Computed values

Compound  System  Functional  Remark  Log10 of the reaction probability per collision from the gas (300 °C, if the layer doesn't block it)
the reaction Ru(C6H6)(chd)* → Ru(C6H6)* + chd* on Ru(10-15) precovered with 5.9 NH per nm²  1.69 nm² cell, chd: 1,3-cyclohexadiene  harmonic transition-state theory on optB88-vdW//rev-vdW-DF2  the same calculation in rev-vdW-DF2 missed its lab check on clean surfaces' barriers; the barrier may be far too high, as the path may not begin at the reactant's lowest pose; the layer rearranges into a higher form than its reference, and a lower one may exist; the search may have missed a lower arrangement of the layer; DFT didn't follow the whole path; may be too fast, as any rise to the separated fragments isn't counted  0.0
the reaction CH3CH2OH* → CH3CHOH* + H* on Rh(111) precovered with 1.9 acac per nm²  1.57 nm² cell, acac: acetylacetonate  harmonic transition-state theory on r2SCAN+rVV10//rev-vdW-DF2  the same calculation in rev-vdW-DF2 missed its lab check on clean surfaces' barriers; any barrier to entering the layer is left out; the slab's lower magnetic state isn't used  -1.7
the reaction Ni(CH2CHCH2)(Cp)* → Ni(CH2CHCH)(Cp)* + H* on Ni-terminated δ-Ni2Si(100) (axes b < a < c) precovered with 2.9 N(CH3)2 per nm²  1.05 nm² cell  harmonic transition-state theory on r2SCAN+rVV10//rev-vdW-DF2  the same calculation in rev-vdW-DF2 missed its lab check on clean surfaces' barriers; the surface itself rearranges; the layer rearranges into a higher form than its reference, and a lower one may exist; may be too fast, as any rise to the separated fragments isn't counted  0.0
reaction Ni(tmeda)Cl2* → Ni(tmeda)Cl* + Cl* on Al/Ni-terminated NiAl(110) precovered with 5.5 C2H5 per nm²  1.64 nm² cell, tmeda: tetramethylethylenediamine  harmonic transition-state theory on optB88-vdW//rev-vdW-DF2  the same calculation in rev-vdW-DF2 missed its lab check on clean surfaces' barriers; the layer has a lower arrangement that the search missed; the saddle has no imaginary mode on a rigid slab; the layer rearranges into a higher form than its reference, and a lower one may exist; the search may have missed a lower arrangement of the layer; any barrier to entering the layer is left out; may be too fast, as any rise to the separated fragments isn't counted  0.0
bond cleavage in MoO₂Br₂* forming MoOBr₂* + O* on Si-terminated tetragonal MoSi₂(112) after preadsorption of 12.1 O atoms nm⁻²  surface cell area 1.24 nm²  harmonic transition-state theory on r2SCAN+rVV10//rev-vdW-DF2  the same calculation in rev-vdW-DF2 missed its lab check on clean surfaces' barriers; the layer has a lower arrangement that the search missed; the surface itself rearranges; may include a further rebuilding of the surface; any barrier to entering the layer is left out; only an estimate, as no saddle converged; may be too fast, as any rise to the separated fragments isn't counted  0.0
HCOOH* dissociation to COOH* + H* on CO/Ir(211) with 9.1 CO species/nm²  surface cell area 1.09 nm²  harmonic transition-state theory on optB88-vdW//rev-vdW-DF2  the same calculation in rev-vdW-DF2 missed its lab check on clean surfaces' barriers; any barrier to entering the layer is left out  -5.6
reaction Mo(CH2CHCH2)Cp(CO)2* → Mo(cyclo[CCHCHCHCH])(CH2CHCH2)(CO)2* + H* on Mo(110) precovered with 11.4 O per nm²  surface cell area 1.75 nm²  harmonic transition-state theory on RPBE//rev-vdW-DF2  the layer has a lower arrangement that the search missed; the layer rearranges into a higher form than its reference, and a lower one may exist; may be too fast, as any rise to the separated fragments isn't counted  -39.4
the reaction Al(N(CH3)2)3* → Al(N(CH3)2)2* + N(CH3)2* on Al-terminated RuAl(100) precovered with 11.2 F per nm²  1.61 nm² cell  harmonic transition-state theory on rev-vdW-DF2  this method missed its lab check on clean surfaces' barriers; the barrier may be too high, as the path starts above the reactants' lowest state; the layer rearranges into a higher form than its reference, and a lower one may exist; the search may have missed a lower arrangement of the layer; any barrier to entering the layer is left out; may be too fast, as any rise to the separated fragments isn't counted  0.0